Computed values

## the reaction Ru(CO)4* → Ru(CO)3* + CO* on Ru/Si-terminated CsCl-type RuSi(110) precovered with 5.1 Cl per nm², 0.97 nm² cell
rev-vdW-DF2 results
remark: this method missed its lab check on clean surfaces' barriers; the barrier may be too high, as the path starts above the reactants' lowest state; the saddle has no imaginary mode on a rigid slab; the layer rearranges into a higher form than its reference, and a lower one may exist; the clean surface's value is doubtful
difference in gas-referenced transition-state energy between the covered and clean surfaces (covered − clean): 0.65 eV

## the transition state for diffusion of S into the stepped Rh(211) surface, 1.4 S atoms/nm², between its most stable site on the surface and that up to 2.15 Å deep
rev-vdW-DF2 results
remark: the saddle leads to a state with a displaced host atom
maximum displacement of the host atoms: 1.47 angstrom
strain energy in the host matrix: 2.81 eV

## the gas-phase dissociative electron attachment e⁻ + Nb(tBu)F4 → Nb(tBu)F3 + F⁻
r2SCAN-D4//ωB97X-D3(BJ) results
remark: not checked against measurements
0 K thermochemical threshold energy: 2.25 eV

## sulfur-doped 2H-WSe2 (P63/mmc) at a doping level of 6.7×10²⁰ atoms/cm³ (2.08% Se-site substitution), neutral impurities arranged periodically in the bulk layered host, at the pure host's r2SCAN+rVV10 lattice constants
r2SCAN+rVV10 results
remark: not checked against measurements
average linear lattice expansion if the cell were free to relax: -0.077 %
stress-free strain along c: -0.055 %
relative change in lattice parameter perpendicular to c at zero stress: -0.089 %
ratio of linear lattice strain to dopant concentration, ε/N: -1.15 Å3
calculated bandgap shift caused solely by the dopants' lattice strain: -0.002 eV

## amorphous In-Ga-Zn oxide (In:Ga:Zn = 1:4:1), Ga atom (bonded to 4 O at 1.81 to 1.90 Å) (the lower in coupling of 2 such), defect-free, quenched sample 5
HSE06 on r2SCAN geometries results
remark: such values missed their lab check; a learned potential made the glass
⁷¹Ga QCC (C_Q): 10.3 MHz

## HfZrO4 in #7, F–Al defect pair (F_O–Al_Zr), chemically ordered alloy, most stable configuration at every charge state
DD-r2SCAN results
remark: the supercell may bias an open shell's anisotropy; not checked against measurements
lowest principal value of the force dipole tensor at defect charge q = -1, Fermi level at the top of the valence band (positive when it dilates the crystal): -5.2 eV
intermediate principal value of the elastic dipole tensor (positive = expansive) for charge state -1, Fermi level at the VBM: -0.2 eV
elastic dipole tensor, max. principal value (q = -1, EF at VBM, > 0 for expansion): 5.3 eV

## one In adatom at the triangular-microfaceted B step of the Cu(111) surface
r2SCAN+rVV10 results
dNN(Cu) at the step foot: 2.66 angstrom
Bader atomic charge at the step foot: 0.34 e
absolute value of the Hirshfeld magnetic moment at the step's foot: 0.00 μ_B

## amorphous gallium-zinc oxide (5:1 Ga:Zn), Ga atom (bonded to 4 O at 1.82 to 1.88 Å) (the higher in coupling of 2 such), defect-free, melt-quenched sample 3
DFT-r2SCAN results
remark: such values missed their lab check; a learned potential made the glass
⁷¹Ga QCC (C_Q): 16.8 MHz
quadrupolar asymmetry: 0.69

## hydroxylated monoclinic HfO2(-111), with 2.3 terminal OH and 2.3 bridging OH per nm², band of the O-H stretch of OH bonded to Hf (one mode per cell) at the reacting site before the step O-H* + SiH3(NSi2H6) → O-SiH3* + disilazane, 1.3 nm² cell
rev-vdW-DF2 results
remark: such values missed their lab check in r2SCAN+rVV10
harmonic vibrational wavenumber ν̃: 3684 cm^-1

## amorphous indium-gallium oxide (1:1 In:Ga), Ga atom (bonded to 4 O; 3.12 Å from the defect) at interstitial H (charge -1; as a hydroxyl; nearest metals Ga at 2.6 Å, In at 2.6 Å, In at 2.6 Å, Ga at 3.1 Å and In at 3.2 Å)
DFT-r2SCAN results
remark: such values missed their lab check; a learned potential made the glass; it may ionize in a larger cell; metals trap two of the electrons, and in HSE06 such forms are almost never as stable as charge +1; includes a lasting rearrangement of the glass
⁷¹Ga QCC (C_Q): 18.5 MHz
quadrupolar asymmetry: 0.86

## the aqueous cleavage of the Si-Si bond of SiF3-SiH2OH (a cluster model of silicon) by F⁻, 3 further explicit waters, etchant at 1 mol/L, associative path
LC-ωPBE-D3(BJ)/SMD//B3LYP-D4 results
remark: this method missed its lab check
relative Gibbs energy of the post-reaction complex (25 °C, separated reactants as zero): -137.8 kJ/mol

## bare (1-102) surface of α-Al2O3, etch step *Al + *OH + HCl(g) → *Al-Cl + H2O(g) (HCl turning OH into H2O; once the site has reacted with 1 HCl), simulation cell of 1.22 nm²
HSE06-D3(BJ)//r2SCAN+rVV10 results
remark: not checked against measurements; a higher saddle may lie on the way; includes a rearrangement after desorption; the saddle covers only a later part of the step
ΔE_overall (maximum of later-state minus earlier-state energy, incl. desorption): 1.42 eV

## HfO2:N,H in the polar Pca21 orthorhombic phase, 1.56% N and 1.56% H anion-site substitution, fully relaxed Hf32O62NH supercell, single-domain, x_1 along the long axis and x_3 along P, with P referenced to fluorite
DFT-HSE06 results
remark: not checked against measurements
C11: 387 GPa
C22: 420 GPa
C33: 419 GPa
C23: 135 GPa
C13: 110 GPa
C12: 146 GPa

## Ga2O3 with an amorphous structure, O atom (bonded to 3 Ga; to 2 Ga without the defect; 3.79 Å from the defect) at an O vacancy holding one H (charge +1; as H on metal; the missing O was bonded to 3 Ga; nearest metals Ga at 1.8 Å, Ga at 2.1 Å, Ga at 2.4 Å, Ga at 3.2 Å and Ga at 3.5 Å)
LAK on r2SCAN geometries results
remark: such values missed their lab check; a learned potential made the glass
¹⁷O quadrupolar coupling constant C_Q: 5.30 MHz

## InGaZnO4 with an amorphous structure, O atom (bonded to 1 In, 1 Ga and 2 Zn; 2.91 Å from the defect) at an O vacancy with one H 2.7 Å away (charge -1; as H on metal; the missing O was bonded to 1 In and 3 Zn; the metals nearest to the vacant site are In at 1.4 Å, Zn at 2.2 Å, Zn at 2.4 Å, Zn at 3.0 Å and In at 3.2 Å)
LAK on r2SCAN geometries results
remark: such values missed their lab check; a learned potential made the glass; metals trap two of the electrons, and in HSE06 such forms are almost never as stable as charge +1; includes a lasting rearrangement of the glass
¹⁷O quadrupolar coupling constant C_Q: 2.91 MHz

## 4H-SiC in #186, vacancy–C defect pair (Va_Si–C_Si), 4H polytype, charge -2, Cs symmetry, local vibrational mode: the 3rd highest of 4 found about its light atoms, mainly a stretch of C-C, in a phonon gap
DFT-r2SCAN results
remark: its lab check passed, but had no case like this; the ground state's spin is unsure; further local modes may be missing
ω_harm: 676 cm^-1
ω_harm (¹²C → ¹³C at the defect's C): 673 cm^-1
harmonic vibrational frequency with carbon-13 substituted for carbon-12 at a neighboring site 1.69 Å from the defect's carbon atom: 663 cm^-1

## adsorbed CHOH on Ru(10-15) bearing 1.2 preadsorbed 2,3-dimethylbutadiene (dmbd) molecules per nm², 1.69 nm² cell, dmbd: 2,3-dimethylbutadiene
optB88-vdW//rev-vdW-DF2 results
remark: the same calculation in rev-vdW-DF2 missed its lab check on clean surfaces; the clean surface's cell may differ in width
adsorption energy penalty vs. the clean surface (positive = weaker binding): -0.12 eV

## P-4m2 InAlP2 doped with 3.4×10^20 cm^-3 Te on P sites (1.56% substitution), ordered alloy, periodic dopants in charge state q = 0, undoped lattice parameters from r2SCAN, w/o SOC
TASK on r2SCAN geometries results
remark: not checked against measurements
Fermi velocity relative to that of the undoped band, corrected for supercell zone folding: 0.99
spectral weight of the band crossing EF after unfolding: 94 %
Te contribution to the band at the Fermi level: 1.4 %
pre-doping band weight on the replaced atom at EF: 0.7 %

## bare Si(111), with adatoms and rest atoms (2×2), etch step CHF3(g) → CF2 (on 2 Si) + F (on 1 Si) + H (on 1 Si), with the surface's Si-Si parted (CHF3 breaking its C-F bond), 1.54 nm² cell
r2SCAN+rVV10 results
remark: not checked against measurements
activation energy Ea, referenced to the adsorbed state: 0.94 eV
transition state energy with respect to the separated reactants: 0.66 eV
reverse reaction barrier: 3.55 eV
Ea,overall (largest rise from any state to a later one): 0.94 eV

## a-SiO2 (4.1 OH/nm²), band of the rock of CH3 bonded to N (one mode per cell) at the reacting site after the step O-H* + (O)2Hf(NEtMe)2* → (O)3Hf(NEtMe)* + HNEtMe (earlier: Hf(NEtMe)4 binds at O-H and loses NEtMe as HNEtMe, then the grafted group loses NEtMe as HNEtMe to another O-H), in-plane cell area of 1.5 nm²
r2SCAN+rVV10 results
remark: not checked against measurements; one small patch, and a learned potential made the glass; the product may have lower forms
out-of-plane IR intensity per cell: 0.2 km/mol

## clean ZrN(100) surface after uptake of 4.8 O atoms/nm², surface area of 0.84 nm² per cell
r2SCAN+rVV10 results
remark: a rebuilt layer, which a real surface needn't reach
average Bader charge on added O atoms coordinated to 2 Zr: -1.26 e
⟨d(O–Zr)⟩ for added O bonded to 2 Zr: 1.956 angstrom

## wurtzite GaN in #186, Mn–In defect pair (Mn_Ga–In_Ga), charge state 0, S = 2, approximately Cs symmetry
DD-PBE0 on HSE06 geometries results
net unpaired spin on all gallium atoms combined: 0.11 electrons
net unpaired spin on all indium atoms combined: 0.00 electrons
net unpaired spin on all manganese atoms combined: 3.74 electrons
net unpaired spin on all nitrogen atoms combined: 0.15 electrons

## HBr-covered tetragonal SrTiO3(001), TiO2-terminated, at 2.5 HBr per nm², starting from the bare surface, reaction HBr(g) → HBr(surface, split or whole), surface area of 1.21 nm² per cell
r2SCAN+rVV10 results
remark: not checked against measurements; a rebuilt layer, which a real surface needn't reach
integral reaction energy at this coverage, averaged from zero coverage: -1.91 eV
mean reaction energy between 0.8 nm⁻² and this coverage: -1.86 eV

## zinc-blende GaAs, S–Ga defect pair (S_As–Ga_As), charge 0, spin 1/2, about C1 symmetry, nucleus: S with 4 Ga at 2.43 to 2.52 Å, part of the defect, 4.06 Å from the atom with the most spin
r2SCAN on HSE06 geometries results
remark: sensitive to the k-mesh; the isotropic part lacks core polarization
isotropic hyperfine parameter a for ³³S: -1.08 MHz
uniaxial hyperfine constant (A∥ − a)/2 of sulfur-33: 0.22 MHz

## amorphous gallium-zinc oxide (1:1 Ga:Zn), O atom (bonded to 2 Ga and 1 Zn; 3.89 Å from the defect) at interstitial H (charge +1; as a hydroxyl; nearest metals Zn at 2.3 Å, Ga at 2.3 Å, Zn at 2.4 Å, Ga at 2.6 Å and Ga at 2.6 Å)
DFT-r2SCAN results
remark: such values missed their lab check; a learned potential made the glass; the sign means little, as η is near 1
¹⁷O quadrupolar coupling constant C_Q: 4.53 MHz
quadrupolar asymmetry: 1

## near-interfacial V_O in an amorphous La2O3/SiO2 bilayer, both layers amorphous, 5.9 Å into the amorphous SiO2 from interface 1, total charge 0, reaction: Si-Si + H2O → Si-OH + H-Si
RPBE + transition-state theory with a kT/h prefactor results
remark: one path at one site in one model; not checked against measurements
log10 kf (kf in s⁻¹, ZPE-corrected) at 125 °C: -0.7
log10 kf (kf in s⁻¹, ZPE-corrected) at 400 °C: 5.1
base-10 logarithm of the reverse rate constant (s⁻¹) including zero-point energy at 125 °C: -13.3
base-10 logarithm of the reverse rate constant (s⁻¹) including zero-point energy at 400 °C: -2.4

## clean (111) surface of iridium, band of the symmetric C-H stretch of CH3 bonded to Al and Ir (one mode per cell) at the reacting site before the step Cl* + AlMe2* → AlMe2Cl (earlier: AlMe2Cl monomer dissociates at its bond to Cl), in-plane cell area of 1.0 nm²
r2SCAN+rVV10 results
remark: such values missed their lab check in r2SCAN+rVV10
harmonic vibrational wavenumber ν̃: 2943 cm^-1
anharmonic vibrational frequency in the Morse approximation: 2811 cm^-1
harmonic frequency with H replaced by D: 2114 cm^-1

## SiO2/Si0.75Ge0.25(001) stack with the Si0.75Ge0.25 coherently strained to silicon, O atom (bonded to 2 Si at 1.65 to 1.66 Å with an angle of 147°; 2.5 Å from the defect's centre; 1.2 Å into the amorphous SiO2 from the interface) at a Si dangling bond (backed by two Si and one Ge, a model of the Pb1 centre) with added OH (charge 0; 0.2 Å into the amorphous SiO2 from the interface) in a stack
r2SCAN ΔSCF on HSE06 geometries results
remark: atoms' shifts narrowly missed their lab check; one small model of the interface; the alloy is an ordered stand-in
O 1s chemical shift from the average binding energy in the bulk-like region of the amorphous SiO2 in the absence of the defect: -0.26 eV

## pristine MgO (100) facet, surface Mg atom (bonded to 5 O, and to Si of the adsorbate; 0.1 Å above the adsorbate-free surface's top heavy atom) beside the adsorbed product of the step Si2Cl6 → SiCl3* + SiCl3* (SiCl3 = trichlorosilyl), surface coverage 0.71 nm⁻²
r2SCAN ΔSCF on r2SCAN+rVV10 geometries results
remark: its lab check passed, but had no case like this; the product may have lower forms
EB(Mg 2p3/2) − EB(substrate Mg 2p3/2): 0.58 eV
Mg 2p3/2 CLS in the initial-state approximation, relative to the substrate peak: 0.65 eV
Mg 2p3/2 core-level shift from the substrate line (final-state part only): -0.07 eV

## the gas-phase dissociative electron attachment e⁻ + NbCl4(SMe) → NbCl3(SMe) + Cl⁻
CCSD(T)//ωB97X-D3(BJ) results
remark: not checked against measurements; some of this molecule's thresholds have a large triples correction
0 K thermochemical threshold energy: -0.57 eV

## C at an interstitial site near the interface between (11-20)-oriented 4H-SiC and its SiO2 overlayer, 0.7 Å from interface 2 on the a-SiO2 side, q = +2: 1 C + 1 O neighbours, q = -2: 1 O + 2 Si neighbours
DFT-HSE06 results
remark: one site in one model
net spin magnetic moment in charge state 0: 0.00 μ_B
shortest bond length of the C atom, to O, charge state 0: 1.209 angstrom
intrinsic atomic orbital (IAO) partial charge of C in charge state 0: 0.11 e

## amorphous In-Ga-Zn oxide (In:Ga:Zn = 3:1:1), In atom (with a share of the trapped electrons; neighbours O at 2.09, 2.10 and 2.11 Å; nearest metal In at 2.74 Å; 1.82 Å from the defect) at an O vacancy (charge 0; the missing O was bonded to 3 In and 1 Zn; nearest metals In at 1.8 Å, In at 2.1 Å, Zn at 2.4 Å, In at 2.4 Å and Ga at 2.9 Å)
r2SCAN ΔSCF results
remark: not checked against measurements; a learned potential made the glass
XPS chemical shift ΔEb of the In 3d level relative to its mean in the defect-free film: -0.06 eV